LDA run on Pd₂CaAs₂, (100) slab, ca. 9 Å thick, in the ordered crystal's own setting, outermost As sites occupied by Sb finished: workfunction = 4.46 eV
PBE run on anti-CdI2-type Ti₂O, (101̄0)-oriented surface, 7.7 Å thick film finished: workfunction = 3.60 eV